Calculated properties

Al$_4$Co$_3$ (R$\bar{3}$m, #166), (10$\bar{1}$1) face, t$_{film}$ = 3.4 Å
functional: r2SCAN
mean distance to the nearest neighbour: 2.345 Å
distance between the film's outermost nuclei: 2.441 Å
shortest distance between two atoms: 2.306 Å

ScGdGe (I4/mmm, #139), (001) face, t$_{film}$ = 15.5 Å
functional: PBEsol
mean distance to the nearest neighbour: 2.930 Å
distance between the film's outermost nuclei: 13.11 Å
shortest distance between two atoms: 2.870 Å

ZrTe$_2$ (C2/m, #12), (010) face, t$_{film}$ = 11.6 Å
functional: PBEsol
mean distance to the nearest neighbour: 2.850 Å
distance between the film's outermost nuclei: 10.25 Å
shortest distance between two atoms: 2.722 Å

Pd$_3$PtMg$_2$ (Cmmm, #65), (100) face, t$_{film}$ = 4.0 Å
functional: r2SCAN
mean distance to the nearest neighbour: 2.690 Å
distance between the film's outermost nuclei: 2.470 Å
shortest distance between two atoms: 2.678 Å

IrSiTe (P2$_1$/c, #14), (001) face, t$_{film}$ = 11.6 Å
functional: r2SCAN
mean distance to the nearest neighbour: 2.417 Å
distance between the film's outermost nuclei: 10.23 Å
shortest distance between two atoms: 2.275 Å

orthorhombic SiAs$_2$ (Pbam, #55), 2D form, 2-layer
functional: HSE06+D3
mean distance to the nearest neighbour: 2.374 Å
height between the outermost atoms: 13.58 Å
mean spacing of the layers: 7.590 Å

ordered YAs$_{0.2}$Sb$_{0.8}$ (I4/mmm, #139), (100) face, t$_{film}$ = 4.3 Å
functional: r2SCAN
mean distance to the nearest neighbour: 2.917 Å
distance between the film's outermost nuclei: 2.958 Å
shortest distance between two atoms: 2.754 Å

Sr2Mg6Zn3 (P-62m), (10-10) surface, 22.1 Å film
functional: r2SCAN
mean distance to the nearest neighbour: 2.860 Å
distance between the film's outermost nuclei: 20.18 Å
shortest distance between two atoms: 2.649 Å

Mn5Os (P1)
functional: r2SCAN
remark: doubtful
mean distance to the nearest neighbour: 2.420 Å

La8Ag2Al (C2/m), (010) surface, 7.7 Å film
functional: r2SCAN
mean distance to the nearest neighbour: 3.095 Å
distance between the film's outermost nuclei: 5.570 Å
shortest distance between two atoms: 2.839 Å

Si$_3$C (P$\bar{6}$m2, #187), (11$\bar{2}$0) face, t$_{film}$ = 5.1 Å
functional: r2SCAN
mean distance to the nearest neighbour: 2.008 Å
distance between the film's outermost nuclei: 4.421 Å
shortest distance between two atoms: 1.358 Å

Pd$_2$Nb (Immm, #71), (010) face, t$_{film}$ = 11.7 Å
functional: r2SCAN
mean distance to the nearest neighbour: 2.753 Å
distance between the film's outermost nuclei: 9.848 Å
shortest distance between two atoms: 2.711 Å